crystal; case; method; remark; W 4f7/2 binding energy (referenced to the Fermi level, calibrated to one measured line) [eV]; W 4f7/2 binding energy shift relative to the substrate peak [eV]; W 4f7/2 CLS in the initial-state approximation, relative to the substrate peak [eV]; relaxation contribution to the W 4f7/2 chemical shift with respect to the substrate peak [eV]
uncovered (110) face of tungsten; "surface W atom (bonded to 10 W, and to N and Zr of the adsorbate; 0.1 Å above the adsorbate-free surface's top heavy atom) beside intact adsorbed ZrCp(NMe2)3, coverage 0.88 per nm²"; r2SCAN ΔSCF on r2SCAN+rVV10 geometries; "its lab check passed, but had no case like this; partly dissociated, with a bond stretched by over 18%"; 31.15; -0.24; -0.12; -0.12